compound & space group & system & theory & remark & result \\
\hline
K6O2Se & P-31m & - & PBEsol & - & min. optical phonon freq. at Γ (imag. as negative) 28.99 cm^-1 \\
La3GeSe2 & Immm & neutral La vacancy (site 2 of 2), 30-atom cell & HSE06 & - & density of states N(E) averaged over approximately E$_{F}$ ± 0.4 eV 0.213 states/eV per atom \\
YAuSi & Pnma & (001) surface, 3.9 Å film & HSE06 & doubtful & density of states N(E) averaged over approximately E$_{F}$ ± 0.2 eV 0.434 states/eV per atom \\
Ag$_{6}$GeO$_{8}$S & I4$_{1}$/amd, #141 & - & rMGGAC & - & theoretical largest energy gap near the Fermi level 0.665 eV; theoretical energy of the lowest unoccupied state relative to the highest occupied state 0.033 eV \\
CGe$_{3}$Mo$_{5}$ & P6$_{3}$/mcm, #193 & N$_{\mathrm{C}}$ center, substituted fraction x = 1/4 & vdW-DF3-opt1 & - & density of states N(E) averaged over approximately E$_{F}$ ± 0.4 eV 0.740 states/eV per atom \\
Ga$_{3}$La & C2/m, #12 & - & HSE12s & - & density of states N(E) averaged over approximately E$_{F}$ ± 0.4 eV 0.210 states/eV per atom \\
Cd$_{5}$S$_{4}$Te$_{2}$Zn & P3m1, #156 & P$_{\mathrm{Te}}$ center (site 2 of 2), substituted fraction x = 1/8 & SevenNet-l3i5 (machine-learned potential) & - & substitution energy 0.8 eV \\
F$_{8}$Sn$_{2}$Zr & C2/m, #12 & - & r²SCAN-L & doubtful: it includes the strain energy of another functional's geometry & heat of formation -3.0 eV per atom \\
AsIn & - & Pt$_{\mathrm{In}}$ center, substituted fraction x = 1/16 & PBEsol & doubtful: the moment doesn't fit the electron count, so bands are partly filled on this k-mesh & total magnetization of the cell 1.592 μB; largest local magnetic moment (spin contribution) 0.347 μB \\
CrMnO$_{6}$Ti & P312, #149 & - & MACE-MPA-0 (machine-learned potential) & not the ground state & volume 10 Å3/atom \\
Hf3Ti3CuTe2 & P-62m & - & LDA & doubtful: it includes the strain energy of another functional's geometry & heat of formation -0.3 eV per atom \\
Pd$_{3}$S & Cmcm, #63 & P$_{\mathrm{S}}$ center, substituted fraction x = 1/8 & BEEF-vdW & - & density of states N(E) averaged over approximately E$_{F}$ ± 0.4 eV 0.565 states/eV per atom \\
MgSSeZn & P6$_{3}$mc, #186 & (10$\bar{1}$0) surface plane, 3.5 Å thick film & N12-SX & - & VBM depth below vacuum 6.4 eV \\
Al$_{2}$As$_{3}$Ga$_{2}$Sb & Cm, #8 & Te$_{\mathrm{Sb}}$ center (site 2 of 2), substituted fraction x = 1/6 & HSE06 & doubtful & theoretical largest energy gap near the Fermi level 0.868 eV \\
O$_{4}$PtSn & C2/m, #12 & 2D sheet, thickness of 2 layers & rVV10 & - & m$_{h}$* (harmonic average over directions) 2.032 m₀ \\
Al$_{3}$As$_{4}$Ga & I$\bar{4}$2m, #121 & Sn$_{\mathrm{Al}}$ center (site 1 of 2), substituted fraction x = 1/15 & PET-OMat-S+D3(BJ) (machine-learned potential) & - & substitution energy 1.0 eV \\
Pt2Ag3 & P2/m & neutral Ag vacancy (site 3 of 3), 30-atom cell, Pt-rich & MACE-MPA-0 (machine-learned potential) & - & energy of formation 0.9 eV \\
BaO$_{8}$Se$_{2}$Sr & R$\bar{3}$, #148 & - & SevenNet-0 (machine-learned potential) & - & second-order elastic constant C$_{44}$ 24.64 GPa; Voigt-Reuss-Hill Poisson ratio ν$_{VRH}$ 0.322 \\
Al$_{9}$Mo$_{3}$Ti$_{4}$ & P4/mmm, #123 & V$_{\mathrm{Mo}}^{0}$ center (site 2 of 2), cell size N$_{atoms}$ = 32 & r²SCAN & - & mean radial displacement of the defect's first coordination shell (positive outward) -0.004 Å; maximum displacement of a host atom from its unrelaxed position 0.031 Å \\
GeLa$_{2}$Ni$_{4}$Si$_{3}$ & P$\bar{4}$m2, #115 & V$_{\mathrm{La}}^{0}$ center, 30-atom supercell, referenced to the pure elements & SevenNet-l3i5 (machine-learned potential) & - & energy of formation 3.8 eV \\
CuSb$_{3}$Zr$_{5}$ & P6$_{3}$/mcm, #193 & Hf$_{\mathrm{Zr}}$ center (8-fold site), substituted fraction x = 1/20 & PBEsol & - & substitution energy 0.4 eV \\
Al$_{4}$Co$_{3}$Rh & P4/mmm, #123 & H$_{\mathrm{i}}^{0}$ center, 32-atom supercell, referenced to the pure elements & PBEsol & doubtful & energy of formation 0.6 eV \\
AuMoZr$_{2}$ & P4/mmm, #123 & - & PET-OMAD-S (machine-learned potential) & - & K$_{0}$ 140 GPa \\
Co$_{3}$CuMg$_{2}$O$_{8}$ & R3m, #160 & - & PBEsol & - & largest local magnetic moment (spin contribution) 0.381 μB \\